| formula | space group | case | functional | remark | result |
|---|---|---|---|---|---|
| La2O4Sr | #227 | Mg_La center | r2SCAN with HSE06 band edges | further charges may be stable | number of unpaired electrons (q = +1) 0.00; number of unpaired electrons (q = 0) 1; number of unpaired electrons (q = -1) 0.00 |
| Cd0.875Rh0.125Se | #186 | randomly substituted solid solution | r2SCAN+rVV10 | - | V/N 27.3 Å³ per atom |
| clinopyroxene zinc metasilicate | #15 | Cr_Zn center, site multiplicity 4, Wyckoff letter e, coordinates 0 0.77 0.25 | r2SCAN with HSE06 band edges | - | triple donor level (3+/2+) above E_v 0.13 eV; triple donor level (3+/2+) below E_c 5.41 eV; double donor level (2+/1+) above E_v 1.12 eV; double donor level (2+/1+) below E_c 4.42 eV; donor level (1+/0) above E_v 3.37 eV; donor level (1+/0) below E_c 2.18 eV |
| Nd2O5S2Ti2 | #139 | V_O center, 8g site at (0, 0.5, 0.1) | DD-RSH-CAM | further charges may be stable; 4f levels left out | double donor level (2+/1+) above E_v 1.77 eV; double donor level (2+/1+) below E_c 0.98 eV; donor level (1+/0) above E_v 2.32 eV; donor level (1+/0) below E_c 0.43 eV |
| AsC2Sc4(100) surface | #63 | AsC2Sc4 termination above AsC2Sc4 | DFT (r2SCAN) | - | E_vac − E_F 2.83 eV |
| Li3Zn2SbO6 | C2/m | N on O's site, site 8j at 0.23 0.34 0.74 | r2SCAN with HSE06 band edges | - | acceptor level (0/1-) above E_v 1.98 eV; acceptor level (0/1-) below E_c 2.57 eV |
| zirconium(IV) oxide | - | interstitial Na diffusion, monoclinic, charge state +1 | RPA+ on HSE06's orbitals | this method missed its lab check | activation energy for migration in the (-1 0 2) plane 2.58 eV |
| Cu2SSe2Si(100) surface | #36 | Se termination above Cu | DFT (r2SCAN) | - | scalar surface stress ½ Tr f (positive if tensile) 0.2 N/m |
| C15H10CdO6 | #13 | F_O center, 2e (0, 0.51, 0.25), μ_i from equilibrium with the host's decomposition phases | r2SCAN+rVV10 with HSE06 band edges | further charges may be stable | E_form (E_F at midgap) 1.01 eV |
| Zr3TiO8 | I-42m | interstitial O | hybrid DFT (HSE06) | - | transition level (0/2-) above E_v 2.54 eV; transition level (0/2-) below E_c 2.59 eV |
| niobium(II) sulfide(0001) surface | #187 | Nb termination above S and, on the other side, S termination above Nb | DFT (r2SCAN) | - | mean surface energy γ 1.32 J/m^2; mean tensile surface stress averaged over in-plane directions 1.6 N/m |
| rocksalt ytterbium(II) sulfide(100) surface | #225 | YbS termination above YbS | DFT (r2SCAN) | - | E_vac − E_F 2.39 eV |
| hafnium zirconate | #65 | Si_Zr center | DD-RSH-CAM | - | zero-phonon transition energy for electron capture by the q = +1 defect 4.57 eV; lattice relaxation energy for electron capture by the +1 charge state 1.68 eV; average phonon energy for electron capture in charge state +1 54 meV; lower bound to the Huang-Rhys S factor for electron capture at a centre in charge state +1 30.8; classical electron capture barrier ΔE_b (initial charge +1) 1.25 eV; photoluminescence peak energy for radiative recombination of a conduction-band electron with the defect in charge state +1 2.90 eV |
| NaBS2O8 | P2/c | B vacancy, in the growth that favours it most | r2SCAN with HSE06 band edges | further charges may be stable | formation energy at the VBM for charge state +1 3.29 eV; formation energy at the VBM for charge state 0 4.42 eV; formation energy at the VBM for charge state -1 6.81 eV; formation energy at the VBM for charge state -2 9.16 eV; formation energy at the VBM for charge state -3 14.14 eV |
| Ca2Li4MgN6Si2(001) surface | #12 | Li2Si termination above N | DFT (r2SCAN) | - | empty surface state depth below E_C 1.36 eV; scalar surface stress ½ Tr f (positive if tensile) 1.2 N/m |
| Mg3CdO4 | Pmn21 | neutral Mg vacancy, site 4b at 0.25 0.66 0.0, Mg-rich | DFT (r2SCAN) | - | formation energy E_f 9.34 eV |
| AsMgPSn | #24 | C_P center | r2SCAN+rVV10 with HSE06 band edges | - | acceptor level (0/1-) above E_v 0.20 eV; acceptor level (0/1-) below E_c 1.51 eV |
| Cu2HgIn2S5(001) surface | #8 | Cu termination above S | DFT (r2SCAN) | - | E_vac − E_F 4.76 eV |
| Cu2Eu3P4Zn2(0001) surface | #164 | Zn termination above P | DFT (r2SCAN) | - | E_vac − E_F 3.90 eV |
| Al8Ge(100) surface | #139 | a half-occupied layer of Al2Ge termination above 3 Al | DFT (r2SCAN) | - | surface energy 0.92 J/m^2 |
| half-Heusler TbNiSb | F-43m | (100) surface, ending in half a plane of Ni over TbSb | DFT (r2SCAN) | - | surface energy 1.30 J/m^2 |
| ZnTiF6 | R-3 | Li on Zn's site | r2SCAN with HSE06 band edges | further charges may be stable | zero-phonon transition energy for electron capture by the q = 0 defect 4.77 eV; lattice relaxation energy for electron capture by the 0 charge state 2.45 eV; average phonon energy for electron capture in charge state 0 42 meV; lower bound to the Huang-Rhys S factor for electron capture at a centre in charge state 0 58.1; classical electron capture barrier ΔE_b (initial charge 0) 0.55 eV; photoluminescence peak energy for radiative recombination of a conduction-band electron with the defect in charge state 0 2.32 eV |
| Cu2Ga5Sr(100) surface | #71 | Cu2Ga5Sr termination above Cu2Ga5Sr | DFT (r2SCAN) | - | surface energy 0.85 J/m^2 |
| WSeS | P-3m1 | Se on S's site, in the growth that favours it most | r2SCAN+rVV10 with HSE06 band edges | - | formation energy at the VBM for charge state 0 -0.04 eV |
| CrFeCoGe | Imm2 | (010) surface, ending in CrFeCoGe over CrFeCoGe | DFT (r2SCAN) | - | atom-projected moment m of the Cr atoms closest to the surface 3.10 Bohr magnetons; atom-projected moment m of the Fe atoms closest to the surface 2.66 Bohr magnetons; atom-projected moment m of the Co atoms closest to the surface 1.41 Bohr magnetons |
| wolframite-type nickel(II) molybdate(010) surface | #13 | 2 O termination above Ni, from the bulk band edges | hybrid DFT (HSE06) | - | E_vac − E_VBM 7.40 eV |
| MgCrF6 | R-3 | (01-12) surface, ending in F over 2 F, from the bulk band edges | r2SCAN+U | - | E_vac − E_VBM 9.04 eV |
| CuAu-I-type AsGa2Sb | - | V_Ga center | r2SCAN+rVV10 with HSE06 band edges | further charges may be stable | number of unpaired electrons (q = +1) 0.00; number of unpaired electrons (q = -1) 0.00; number of unpaired electrons (q = -2) 1 |
| C17H16N2 | P-1 | N vacancy, site 2i at 0.17 0.87 0.19, in equilibrium with the phases into which the crystal would decompose | r2SCAN+rVV10 with HSE06 band edges | - | formation energy at the VBM for charge state +1 -0.28 eV; formation energy at the VBM for charge state 0 0.08 eV; formation energy at the VBM for charge state -1 3.14 eV |
| thorium nitride fluoride | #166 | V_F center | hybrid DFT (HSE06) | - | donor level (1+/0) above E_v 2.10 eV; donor level (1+/0) below E_c 1.18 eV; acceptor level (0/1-) above E_v 2.91 eV; acceptor level (0/1-) below E_c 0.38 eV |
| CaIn4Rh(101) surface | #51 | a half-occupied layer of In termination above Ca | DFT (r2SCAN) | - | displacement of surface indium atoms away from the middle of the slab -0.03 Å |
| CdGa4P4S | #160 | O_P center, 3a site at (0, 0, 0.05) | r2SCAN with HSE06 band edges | - | ZPL energy for hole capture by the 0 charge state 1.28 eV; Franck-Condon shift d_FC for capture of a hole by a center of charge 0 0.19 eV; average phonon energy for hole capture in charge state 0 36 meV; HR factor S, lower limit (h⁺ capture, charge state 0) 5.4; classical activation barrier to radiationless hole capture at a centre of charge 0 1.52 eV; peak emission energy E_em for hole capture at charge 0 (if radiative) 1.08 eV |